With DFT-r2SCAN, we obtain for a Zn atom (bonded to 4 O; 3.84 Å from the defect) at an O vacancy holding one H (charge -1; as H on metal; the missing O was bonded to 1 Ga and 3 Zn; nearest metals Zn at 1.8 Å, Zn at 1.9 Å, Zn at 2.0 Å, Ga at 3.0 Å and In at 3.3 Å) in amorphous InGaZnO4 (remark: such values missed their lab check; a learned potential made the glass; it may ionize in a larger cell; metals trap two of the electrons, and in HSE06 such forms are almost never as stable as charge +1) a nuclear quadrupole coupling constant C_Q of ⁶⁷Zn of -16.5 MHz and an asymmetry parameter of the nuclear quadrupole interaction of 0.48. With r2SCAN with semicore states, we obtain for a Zn atom (bonded to 4 O at 1.87 to 2.08 Å) in amorphous In-Ga-Zn oxide (In:Ga:Zn = 1:3:6) (defect-free, quenched sample 1) (remark: such values missed their lab check; a learned potential made the glass; the sign means little, as η is near 1) a nuclear quadrupole coupling constant C_Q of ⁶⁷Zn of 25.6 MHz. With DFT-r2SCAN, we obtain for a Zn atom (neighbours O at 1.96, 2.03 and 2.03 Å; H at 1.65 Å; nearest metal Zn at 2.77 Å; 1.65 Å from the defect) at interstitial H (charge -1; as H on metal; nearest metals Zn at 1.6 Å, Zn at 1.8 Å, Zn at 2.6 Å, Ga at 2.9 Å and Zn at 3.2 Å) in a-GaZnO (Ga:Zn = 1:5) (remark: such values missed their lab check; a learned potential made the glass; usually not the lowest form at this charge) a nuclear quadrupole coupling constant C_Q of ⁶⁷Zn of 18.6 MHz and an asymmetry parameter of the nuclear quadrupole interaction of 0.34. Calculations on a Zn atom (bonded to 4 O; 3.70 Å from the defect) at an O vacancy (charge +2; the missing O was bonded to 2 In and 2 Zn; nearest metals Zn at 2.0 Å, Zn at 2.4 Å, In at 2.4 Å, In at 2.7 Å and Zn at 3.0 Å) in amorphous In-Ga-Zn oxide (In:Ga:Zn = 5:1:6) with HSE06 on r2SCAN geometries (remark: such values missed their lab check; a learned potential made the glass) yield a nuclear quadrupole coupling constant C_Q of ⁶⁷Zn of 21.9 MHz.